First-principles data

| formula | system | method | remark | electronic energy of the singlet relative to the triplet [eV] |
|---|---|---|---|---|
| gaseous Ir(NH3)⁻ | triplet, in loosely held pieces, anion of: ammineiridium | ωB97M-V//ωB97X-D3(BJ) | the singlet is spin-contaminated, so the true gap is probably about twice this | 0.45 |